Calculated properties

At the SevenNet-l3i5 (machine-learned potential) level, a S substitutional on Te (S_{Te}) in monoclinic VPt2Se4Te2 (C2/m) (1 in 6) (remark: doubtful: it includes the strain energy of another functional's geometry) shows a ΔE_sub of -0.38 eV.
According to LDA, C substituting for As in Al3BP3As (Pmm2) (1 in 4) (remark: doubtful: it includes the strain energy of another functional's geometry) has a ΔE_sub of 1.35 eV.
At the r²SCAN-L level, Se substituting for B in w-BN (P63mc) (1 in 24) (remark: doubtful: it includes the strain energy of another functional's geometry) shows a ΔE_sub of 14.30 eV.
At the SevenNet-0 (machine-learned potential) level, a P substitutional on O (PO) (next to 2 Pt and 1 Ti) in tetragonal TiPtO4 (I4_1md) (1 in 24) shows a ΔE_sub of 3.08 eV.
According to HSE06, Ni substituting for B in Ca3BPO3 (P63/mmc) (1 in 6) has a ΔE_sub of 6.35 eV.
At the PET-OMat-S (machine-learned potential) level, a Zn substitutional on Al (ZnAl) (site 2 of 4) in monoclinic BaCa3Al8 (Cm) (1 in 24) shows a ΔE_sub of 0.13 eV.
At the r2SCAN level, a Nb substitutional on Zr (NbZr) in tetragonal Zr2TiIn (P4/mmm) (1 in 16) shows a ΔE_sub of 0.41 eV.
According to HSE06, a Zn substitutional on Ga (ZnGa) (5-fold site) in orthorhombic LaIrPtGa2 (Cmme) (1 in 12) has a ΔE_sub of 1.01 eV.
At the LDA level, a Co substitutional on Mo (CoMo) in molybdenite (molybdenum disulfide) (P6_3/mmc) (1 in 8) (remark: doubtful: it includes the strain energy of another functional's geometry) shows a ΔE_sub of 3.96 eV.
At the PBEsol level, a Ga substitutional on Be (GaBe) (site 2 of 2) in tetragonal Be2SnSiAs4 (I-4) (1 in 10) shows a ΔE_sub of 0.70 eV.
According to SG4, a Bi substitutional on Te (BiTe) in trigonal Ga4TeS3 (P3m1) (1 in 4) (remark: doubtful: it includes the strain energy of another functional's geometry) has a ΔE_sub of 0.69 eV.
At the r2SCAN level, a Cd substitutional on Ga (CdGa) (site 1 of 5) in orthorhombic InGa5P2As4 (Pmm2) (1 in 10) shows a ΔE_sub of 1.35 eV.
According to HSE06+D3(BJ), a Mg substitutional on Nb (MgNb) in 2H-niobium diselenide (P6_3/mmc) (1 in 8) has a ΔE_sub of 1.86 eV.
At the HSE06 level, a Ti substitutional on Sc (TiSc) in tetragonal ScHfIr2 (P4/mmm) (1 in 8) shows a ΔE_sub of 0.92 eV.
At the r2SCAN level, an Ag substitutional on Pd (AgPd) (4-fold site) in orthorhombic Pd7BiAs2 (Fmmm) (1 in 21) shows a ΔE_sub of 0.99 eV.
At the PET-MAD-S 1.6 (machine-learned potential) level, Bi substituting for Sb in In3GaAs2Sb2 (Pmm2) (1 in 8) shows a ΔE_sub of 0.41 eV.
At the TM level, a Hf substitutional on Sn (HfSn) in triclinic TiSnSe4 (P-1) (1 in 4) (remark: doubtful: it includes the strain energy of another functional's geometry) shows a ΔE_sub of -2.87 eV.
At the r2SCAN level, S substituting for O (site 6 of 8) in HfSnGe2O8 (Pm) (1 in 32) shows a ΔE_sub of 4.19 eV.
At the r2SCAN level, Cu substituting for Fe in FePd3 (P63/mmc) (1 in 6) shows a ΔE_sub of 0.47 eV.
At the LDA level, an Ir substitutional on Ru (IrRu) in tetragonal Ru2AlSi (P4/mmm) (1 in 16) (remark: doubtful: it includes the strain energy of another functional's geometry) shows a ΔE_sub of -0.55 eV.
At the r²SCAN+SOC level, a C substitutional on B (CB) (3-fold site) in monoclinic Nb3B4 (C2/m) (1 in 20) (remark: doubtful: it includes the strain energy of another functional's geometry) shows a ΔE_sub of 2.33 eV.
According to SevenNet-l3i5 (machine-learned potential), an Os substitutional on Ru (OsRu) in tetragonal YRu4P2 (P4_2/mnm) (1 in 16) has a ΔE_sub of 0.25 eV.
According to LDA, a Se substitutional on P (SeP) in orthorhombic Ga6N3P2As (C222) (1 in 4) (remark: doubtful: it includes the strain energy of another functional's geometry) has a ΔE_sub of 0.61 eV.
According to r²SCAN+rVV10, a Mg substitutional on Ru (MgRu) in orthorhombic RuAl6 (Cmcm) (1 in 4) has a ΔE_sub of 4.39 eV.
According to r²SCAN+SOC, Mo substituting for Nb in ZrNbAlC (P63mc) (1 in 8) (remark: doubtful: it includes the strain energy of another functional's geometry) has a ΔE_sub of 0.88 eV.
According to SevenNet-l3i5 (machine-learned potential), a Mg substitutional on Nb (MgNb) in A15 Nb3Te (1 in 24) has a ΔE_sub of 0.83 eV.
According to MACE-MPA-0 (machine-learned potential), a Na substitutional on Zr (NaZr) in tetragonal ZrIr5P (P4/mmm) (1 in 4) has a ΔE_sub of 4.50 eV.
According to MACE-MPA-0 (machine-learned potential), As substituting for N in Mn3AuN (Pm-3m) (1 in 8) (remark: not the ground state) has a ΔE_sub of 3.83 eV.
At the PET-OMat-S (machine-learned potential) level, Cl substituting for Se (site 2 of 4) in 6R-TaSe2 (R3m) (1 in 16) (remark: doubtful: it includes the strain energy of another functional's geometry) shows a ΔE_sub of -0.74 eV.
At the optB88-vdW level, Bi substituting for Ge (site 3 of 6) in Ge6Si3C (Cm) (1 in 18) (remark: doubtful: it includes the strain energy of another functional's geometry) shows a ΔE_sub of 1.89 eV.
According to r²SCAN+rVV10, an In substitutional on Mg (InMg) (site 2 of 2) in triclinic Mg2CdZn3Te6 (P1) (1 in 4) (remark: doubtful: it includes the strain energy of another functional's geometry) has a ΔE_sub of 2.07 eV.
According to PBEsol, a Sb substitutional on Cd (SbCd) (site 1 of 2) in monoclinic MgCdTe2 (Cm) (1 in 12) has a ΔE_sub of 2.19 eV.